wurtzite AlN (space group P63mc), Zn on Al's site next to interstitial H, charge +1, spin 1/2, about Cs symmetry, nucleus: H with 1 N at 1.01 Å and 1 Zn at 1.85 Å, part of the defect, 2.64 Å from the atom with the most spin by HSE → ¹H isotropic hyperfine coupling constant 2.50 MHz, axial component b of the ¹H hyperfine tensor (with A∥ = a + 2b) 1.77 MHz, ∫(ρ↑ − ρ↓) dV over the atom's Voronoi cell -0.004 electrons, s-projected spin magnetization within the atom's PAW sphere 0.001 electrons, p contribution to the site's PAW-sphere spin magnetisation -0.001 electrons
monoclinic HfO$_2$, defect pair of a H interstitial and a Sc dopant on a Hf site, charge +1, spin 1/2, about C1 symmetry, nucleus: H with 1 O at 0.98 Å and 1 Sc at 2.27 Å, part of the defect, 2.67 Å from the atom with the most spin by DD-PBE0 on HSE06 geometries → ¹H isotropic hyperfine coupling constant 0.24 MHz, axial component b of the ¹H hyperfine tensor (with A∥ = a + 2b) 2.94 MHz, ∫(ρ↑ − ρ↓) dV over the atom's Voronoi cell -0.001 electrons
zircon (ZrSiO$_4$), defect pair of a H interstitial and an Al dopant on a Si site, charge -1, spin 1/2, about C1 symmetry, nucleus: H with 1 O at 0.98 Å and 1 Zr at 2.49 Å, part of the defect, 2.49 Å from the atom with the most spin by r²SCAN on HSE06 geometries (remark: this charge is never the stable one) → ¹H isotropic hyperfine coupling constant 12.3 MHz, axial component b of the ¹H hyperfine tensor (with A∥ = a + 2b) 4.00 MHz, ∫(ρ↑ − ρ↓) dV over the atom's Voronoi cell 0.017 electrons
cubic Y$_2$O$_3$ (space group No. 206), defect pair of a H interstitial and a N dopant on an O site, charge -1, spin 1/2, about C1 symmetry, nucleus: H with 1 N at 1.03 Å and 3 Y at 2.37 to 2.53 Å, part of the defect, 2.53 Å from the atom with the most spin by PBEsol on HSE06 geometries (remark: this charge is never the stable one) → ¹H isotropic hyperfine coupling constant -0.34 MHz, axial component b of the ¹H hyperfine tensor (with A∥ = a + 2b) 0.84 MHz, ∫(ρ↑ − ρ↓) dV over the atom's Voronoi cell 0.003 electrons
ordered Hf$_{0.5}$Zr$_{0.5}$O$_2$ (space group No. 7), defect pair of a H interstitial and a Ga dopant on a Hf site, polar orthorhombic phase, Hf and Zr in alternate (001) planes, charge -1, spin 1/2, about C1 symmetry, nucleus: H with 1 O at 1.02 Å, 1 Ga at 1.90 Å and 1 Hf at 2.56 Å, part of the defect, 1.9 Å from the atom with the most spin by HSE (remark: this charge is never the stable one) → ¹H isotropic hyperfine coupling constant 42.5 MHz, axial component b of the ¹H hyperfine tensor (with A∥ = a + 2b) 30.7 MHz, ∫(ρ↑ − ρ↓) dV over the atom's Voronoi cell 0.235 electrons, s-projected spin magnetization within the atom's PAW sphere 0.013 electrons, p contribution to the site's PAW-sphere spin magnetisation 0.020 electrons